rhombohedral LaAlO3 (space group R-3c), Ca on La's site next to Ca on La's site, in its lowest form at each charge
functional: HSE
remark: rough, as the host's stress is far from linear; not checked against measurements
pressure coefficient of the transition level's height above the valence band (0/-1): -22 meV/GPa
pressure coefficient of the transition level's depth below the conduction band (0/-1): 13 meV/GPa

a free-standing (001) film of 10 cation layers cut from rutile (P42/mnm) SnO2, with 1 HF taken up on each face per 23 Å² cell
functional: LDA on r2SCAN+rVV10 geometries
remark: not checked against measurements; sensitive to the arrangement of H
magnitude of the difference between its faces' vacuum levels: 0.05 eV

pristine NiSi(010) in the Pnma setting with b as the smallest lattice parameter, C atom (bonded to H, 2 C and Ru; one of 5 alike) of intact adsorbed RuCp2, 0.89 nm⁻² coverage
functional: r2SCAN+rVV10
remark: the thin slab distorts; the surface is metastable, as it has a lower form; partly dissociated, with a bond stretched by over 18%
bond length C-H: 1.08 Å
shortest bond length C-C: 1.42 Å
longest bond length C-C: 1.43 Å
bond length C-Ru: 2.21 Å
height above the adsorbate-free surface's top heavy atom: 2.9 Å

Pca2₁ HfO₂ with 12.5% Ce on the cation sites, in-plane lattice fixed to the polar phase's (111) plane at -2% biaxial strain, most stable orientation of this phase, one Hf₂₈Ce₄O₆₄ special quasirandom structure
functional: r2SCAN+rVV10
effective coordination number of Ce: 6.8
mean bond length of Ce: 2.256 Å
effective coordination number of Hf: 6.8
mean bond length of Hf: 2.122 Å
effective coordination number of O: 3.4
mean bond length of O: 2.133 Å

SiO₂/4H-SiC(112̄0) stack, O atom (bonded to 3 Si at 1.81 to 1.84 Å; 0.4 Å from the defect's centre; 2.6 Å into the 4H-SiC from the interface) at a C vacancy (charge 0; 2.2 Å into the 4H-SiC from the interface) in a stack
functional: PBEsol ΔSCF on HSE06 geometries
remark: atoms' shifts narrowly missed their lab check; one small model of the interface; atoms move off their sites
core-level O 1s binding-energy shift (relative to the same atom without the defect): 1.31 eV
initial-state part of the O 1s shift (relative to the same atom without the defect): 2.06 eV
final-state (screening) part of the O 1s shift (relative to the same atom without the defect): -0.75 eV

HfO₂/SiO₂ gate stack on Si(001), Si atom (bonded to 3 Si at 2.31 to 2.33 Å and 1 Sb at 2.54 Å; bonded to the added Sb; 2.1 Å into the Si from the Si/SiO2 interface at the channel's upper face) at a Si dangling bond (backed by two Si and one O) with Sb in place of the Si (charge 0; 0.3 Å into the Si from the Si/SiO2 interface at the channel's upper face) in a stack
functional: HSE06 ΔSCF
remark: atoms' shifts narrowly missed their lab check; one small model of the interface; the frozen core made Si's shifts 12% too large in test molecules
core-level Si 2p binding-energy shift (relative to the same atom without the defect): 0.09 eV

fluorinated m-HfO₂(1̄11) (18.3 F nm⁻²) after 4.6 nm⁻² O → 2 F exchanges, one impact of a neutral 50 eV Ar atom, impinging along the normal, aimed 0.1 Å from the highest Hf, with the line 1.35 Å from an F atom 1.2 Å over the top and 1.67 Å from an F atom 1.0 Å over the top, surface at 0 K
functional: r2SCAN molecular dynamics
remark: not checked against measurements; a longer run might end differently; one trajectory, not a mean
number of the slab's bonds left broken (between the atoms that remain, after relaxing): 6
number of new bonds in the slab (between the atoms that remain, after relaxing): 11

one carbon atom introduced into the amorphous Ta₃₆Si₁₄N₅₀ structure, in one cell, at the most stable site, with nearby atoms Si 1.84, Ta 2.16, Ta 2.19, Ta 2.19, Ta 2.25 Å away, without zero-point energy
functional: r²SCAN
remark: not checked against measurements; a most stable site has a host atom moved to another place, and a lower one may have been missed; a learned potential made the glass
solution energy at the most stable site (per atom, from diamond): -0.43 eV

H diffusion into the Al-terminated NiAl(100) surface, weakest-bound of 7 H adatoms per supercell (10.6 atoms/nm²), from its preferred subsurface site in the top 2.15 Å to its preferred site 2.15 to 4.3 Å below the surface, others still adsorbed
functional: BEEF-vdW on rescaled rev-vdW-DF2 geometries
remark: not checked against measurements
overall barrier (without zero-point energy): 0.82 eV

cubic cadmium telluride, Re_Cd center, charge +1, atom: Te with 1 Re at 2.60 Å and 3 Cd at 2.93 Å, 2.6 Å from the defect
functional: r²SCAN
Bader charge of Te (ground state): -0.44 e
change in the Bader charge of Te (from the perfect crystal): 0.16 e

reaction H2* → 2 H* on Ni-terminated δ-Ni2Si(100) (axes b < a < c) precovered with 5.7 SiCl per nm², simulation cell of 1.05 nm² in the surface plane
functional: RPBE//rev-vdW-DF2
activation barrier from the adsorbed reactant: 0.24 eV
reverse activation barrier from the separately adsorbed products: 0.31 eV
energy of the transition state relative to the gas-phase reactant: 0.18 eV
energy of the transition state less that on the clean surface, both relative to the gas: 0.08 eV

(101)-oriented alpha-cristobalite SiO₂ with 4.9 Q3 Si-OH surface sites per nm², band of the bend of OH bonded to Hf and Si (one mode per cell) at the reacting site after the step Al-O-H* + HfCl4 → Al-O-HfCl3* + HCl (earlier: AlMe3 monomer binds at O-H and loses Me as CH4, then H2O replaces the grafted group's Me with OH, releasing CH4 (twice)), lateral cell size 1.6 nm²
functional: r2SCAN+rVV10
remark: not checked against measurements; the product may have lower forms
infrared intensity (per cell, field normal to the surface): 84 km/mol

originally bare rutile-type GeO₂(110) slab with 0.9 O nm⁻² removed and 2 Cl added in place of each, lateral cell area of 1.07 nm²
functional: r2SCAN+rVV10
remark: sensitive to the slab's thickness
number of broken back bonds in the cell: 0

Al3Sc (space group Pm-3m), L12 structure, under a constant hydrostatic pressure of 4 GPa, in shear on (111) along [11-2], other stresses relaxed, stress and strain counted from the hydrostatic state
functional: RPBE
true shear stress (at 19.9% shear strain): 6.90 GPa
true shear stress (at 21% shear strain): 6.90 GPa
true shear stress (at 22.8% shear strain): 6.67 GPa
true shear stress (at 24.5% shear strain): 6.09 GPa

reaction Cu(iPr-amd)* + H* → Cu* + HiPr-amd* on Al/Cu-terminated θ-CuAl2(101), HiPr-amd: N,N'-diisopropylacetamidine, iPr-amd: N,N'-diisopropylacetamidinate
functional: rev-vdW-DF2
remark: this method puts whole depositions too far uphill
reaction energy (each species adsorbed separately): 0.39 eV

Sn at the coincidence interface of Rh(111) with Ti-terminated TiN(111), one solute atom per 1.00 nm², matched at 16:13 surface cells, rotated by 13.9°, TiN strained by -0.4% and -0.4%
functional: r²SCAN
remark: this method missed its lab check; an idealized interface, with no sites tried inside the TiN; the conductor would break within itself first
Rice-Wang change in the work of separation per solute atom (negative if embrittling) (solute on the TiN fracture surface): -0.02 eV
change in the work of separation per area (solute on the TiN fracture surface): 0.00 J/m²

WS₂ monolayer, one impact of a neutral 25 eV H atom, 0° incidence (along the surface normal), flight line 0.49 Å from S at the top and 1.42 Å from W 1.6 Å beneath the top, slab temperature 0 K, depth = distance below the highest host atom, negative if above
functional: r2SCAN molecular dynamics
remark: the pseudopotentials make the closest collision's repulsion too low; one trajectory, not a mean
kinetic energy of the projectile (at 0.1 fs): 25.03 eV
kinetic energy of the projectile (at 1 fs): 25.04 eV
kinetic energy of the projectile (at 2 fs): 25.04 eV
kinetic energy of the projectile (at 2.9 fs): 24.33 eV
kinetic energy of the projectile (at 4.1 fs): 12.16 eV
kinetic energy of the projectile (at 5.2 fs): 23.11 eV

amorphous In-Ga oxide (In:Ga = 1:5), O atom (of a hydroxyl; neighbours Ga at 1.86 Å (which has 4 O), Ga at 1.96 Å (5 O); H at 0.982 Å; 0.98 Å from the defect) at interstitial H (charge +1; as a hydroxyl; nearest metals Ga at 2.3 Å, Ga at 2.4 Å, Ga at 2.5 Å, Ga at 2.8 Å and Ga at 3.4 Å)
functional: LAK with a full core hole on r2SCAN geometries
remark: such values missed their lab check; a learned potential made the glass; includes a lasting rearrangement of the glass
shift of the onset of the O K-edge absorption (relative to the same atom without the defect): 1.38 eV
shift of the centroid of the O K-edge absorption (relative to the same atom without the defect): 0.76 eV

clean NiO(100), ligand transfer O* + SF4 → O-SF3* + F*, which hands F to a top Ni atom (originally bonded to 5 O), lateral cell area of 1.38 nm²
functional: transition-state theory on HSE06-D3(BJ)//r2SCAN+rVV10
remark: not checked against measurements; a lower path may exist
log10 of the rate of crossing the barrier in s⁻¹ (from the gas at 1 Torr, per free site, 150 °C): 2.6
log10 of the rate of crossing the barrier in s⁻¹ (from the gas at 1 Torr, per free site, 250 °C): 2.3
log10 of the rate of crossing the barrier in s⁻¹ (from the gas at 1 Torr, per free site, 350 °C): 2.0
log10 of the rate constant of crossing the barrier in s⁻¹ (from the adsorbed state, 150 °C): 5.4
log10 of the rate constant of crossing the barrier in s⁻¹ (from the adsorbed state, 250 °C): 6.8
log10 of the rate constant of crossing the barrier in s⁻¹ (from the adsorbed state, 350 °C): 7.8

the reaction Hf(HCl)(NH2)Cp2Cl* → Hf(NH2)Cp2Cl* + HCl* on Hf/N-terminated HfN(100)
functional: r2SCAN+rVV10//rev-vdW-DF2
remark: the same calculation in rev-vdW-DF2 missed its lab check; an adsorbate's ring lies on the surface, and has nearly left its metal; only an estimate, as no saddle converged; a reactant or product has no intact minimum; further bonds break past the saddle
activation barrier from the adsorbed reactant: 0.07 eV

amorphous In-Ga-Zn oxide (In:Ga:Zn = 4:1:1), In atom (bonded to 6 O at 2.12 to 2.60 Å), defect-free, quenched sample 5
functional: r2SCAN with semicore states
remark: such values missed their lab check, which had only other elements; a learned potential made the glass
quadrupole coupling C_Q of ¹¹⁵In: -211 MHz

2H-aluminum nitride, Hf_Al-Nᵢ associate, charge-state-specific ground-state geometry
functional: r²SCAN
remark: not checked against measurements
transition level above valence band (+1/0): 1.30 eV
pressure coefficient of the transition level's height above the valence band (+1/0): -4 meV/GPa
pressure coefficient of the transition level's depth below the conduction band (+1/0): 46 meV/GPa

HfO2 on Si(001), Si atom (bonded to 1 H at 1.51 Å, 1 O at 1.65 Å and 2 Si at 2.39 to 2.42 Å; bonded to the added H; 0.1 Å into the Si from the interface) at an O vacancy with added 2 H (charge 0; at the interface) in a stack
functional: PBEsol ΔSCF on HSE06 geometries
remark: atoms' shifts narrowly missed their lab check; one small model of the interface; the frozen core made Si's shifts 12% too large in test molecules
core-level Si 2p binding-energy shift (relative to the same atom without the defect): -0.58 eV
initial-state part of the Si 2p shift (relative to the same atom without the defect): -0.44 eV
final-state (screening) part of the Si 2p shift (relative to the same atom without the defect): -0.14 eV

B on Si's site near the interface of SiO2 on Si(001), 0.6 Å into the Si from interface 1
functional: r²SCAN
remark: one site in one model; shallow levels aren't counted
stable charge with the Fermi level at the VBM of Si: 0.00 e
stable charge with the Fermi level at the CBM of Si: -1 e